Calculated properties

r2SCAN on HSE06 geometries run on AlN, Be dopant on an Al site (Be_Al), charge 0, spin 1/2, about C3v symmetry, nucleus: Al with 4 N at 1.89 to 1.90 Å, 2.83 Å from the atom with the most spin (remark: the isotropic part lacks core polarization) finished: isotropic ²⁷Al hyperfine coupling a = 6.63 MHz, axial ²⁷Al hyperfine coupling b (A∥ = a + 2b) = 0.37 MHz
optB86b-vdW on r2SCAN geometries run on NW (Pm-3m), solute V atoms, chemical potentials bounded by the elemental phases or spontaneous vacancy formation, competing compounds not considered (remark: not checked against measurements; this route is in doubt) finished: equilibrium activation energy of diffusion as an interstitial, from its most stable site (W-rich) = 6.55 eV, equilibrium activation energy of diffusion as an interstitial, from its most stable site (N-rich) = 6.61 eV
r2SCAN run on B2Hf (P6/mmm), AlB2 prototype, [2-1-10] tensile loading, all other stresses zero finished: distance between the B-B neighbours that the load stretches most (at 0% tensile strain) = 1.811 Å, distance between the B-B neighbours that the load stretches most (at 1% tensile strain) = 1.825 Å, distance between the B-B neighbours that the load stretches most (at 2.5% tensile strain) = 1.846 Å, distance between the B-B neighbours that the load stretches most (at 5% tensile strain) = 1.883 Å, distance between the B-B neighbours that the load stretches most (at 7.5% tensile strain) = 1.921 Å, distance between the B-B neighbours that the load stretches most (at 10% tensile strain) = 1.961 Å
r2SCAN+rVV10 run on one W adatom on the Ag(111) surface biaxially compressed by 3% finished: distance to the nearest Ag atom (at the easiest hop's saddle) = 2.72 Å, height above the clean surface's outermost atom (at the easiest hop's saddle) = 2.17 Å, Bader charge (at the easiest hop's saddle) = 0.25 e, magnitude of its Hirshfeld spin moment (at the easiest hop's saddle) = 4.40 μB
DD-PBE0 on HSE06 geometries run on AsGa, pair made of Ga on the As site and As on the Ga site (Ga_As–As_Ga), charge +1, spin 1/2, about Cs symmetry, nucleus: Ga with 3 As at 2.43 to 2.48 Å and 1 Ga at 2.49 Å, 2.49 Å from the atom with the most spin, mean of 2 alike (remark: probably depends on the cell's size; sensitive to the k-mesh) finished: net spin on the atom (in its Voronoi cell) = 0.104 electrons
HSE06 on r2SCAN geometries run on non-crystalline In–Ga–Zn oxide with [In]:[Ga]:[Zn] = 4:1:1, O atom (bonded to 2 In and 1 Ga; to 3 In and 1 Ga without the defect; 2.44 Å from the defect) at an O vacancy (charge 0; the missing O was bonded to 2 In, 1 Ga and 1 Zn; nearest metals Zn at 1.7 Å, Ga at 2.0 Å, In at 2.4 Å, In at 2.6 Å and Ga at 3.2 Å) (remark: such values missed their lab check; a learned potential made the glass; the sign means little, as η is near 1) finished: quadrupole coupling C_Q of ¹⁷O = -3.67 MHz
r2SCAN run on tetragonal (P42/nmc) Hf0.5Zr0.5O2 with La on 6.25% of the cation sites and Ta on 6.25% of the cation sites, clamped to the polar phase's (001) plane at -2% biaxial strain, in its own lowest orientation, one quasi-random Hf14Zr14La2Ta2O64 cell (remark: the same calculation in r2SCAN+rVV10 missed its lab check; the tetragonal cell has distorted in this method) finished: energy relative to the polar Pca21 film = 1.7 meV per formula unit
r2SCAN ΔSCF on r2SCAN+rVV10 geometries run on pristine p(2×2)-reconstructed Ge(100) with buckled dimers, O atom (bonded to 2 H, and to Ge of the surface) of intact adsorbed H2O, coverage 0.78 × 10¹⁴ cm⁻² (remark: not checked against measurements) finished: core-level O 1s binding-energy shift (relative to O bonded to 2 H in gaseous H2O) = -0.80 eV, initial-state part of the O 1s shift (relative to O bonded to 2 H in gaseous H2O) = 2.71 eV, final-state (screening) part of the O 1s shift (relative to O bonded to 2 H in gaseous H2O) = -3.51 eV